{"compound": "zincblende gallium arsenide", "space_group": "F-43m", "system": "tin on the gallium site adjacent to a gallium vacancy, charge 0, spin 1, about Cs symmetry, nucleus: As with 3 Ga at 2.44 to 2.46 Å, 3.71 Å from the atom with the most spin, mean of 2 alike", "method": "PBEsol on HSE06 geometries", "remark": "probably depends on the cell's size; rough, as it's sensitive to the k-mesh", "⁷⁵As nuclear quadrupole coupling constant [MHz]": 17.4}